DFT results

* Sn2HfSe6 (P-31m), sheet, 2L: r²SCAN+D3(BJ) (remark: doubtful: two programs disagree under rev-vdW-DF2) cleavage energy 0.3 J/m2
* CdAt2 (R-3m), sheet, 4L: HSE06+D3 cleavage energy 0.2 J/m2
* Ga4SeS3 (C2/m), sheet, 2 layers: HSE06+D3 cleavage energy 0.2 J/m2
* InSe3 (P1), sheet, 1-layer: r²SCAN+D3(BJ)-ATM cleavage energy 0.3 J/m2
* Bi2Sc2Sb2Te9 (Cm), sheet, 1-layer: r²SCAN+D3(BJ) cleavage energy 0.3 J/m2
* W4NbS8Se2 (Cm), sheet, 1-layer: r²SCAN+rVV10 cleavage energy 0.4 J/m2
* Nb3SBr7 (P3m1), sheet, 3L: MACE-MPA-0+D3(BJ) (machine-learned potential) cleavage energy 0.3 J/m2
* LiCdI3 (C2/m), sheet, 2 layers: HSE06+D3 cleavage energy 0.1 J/m2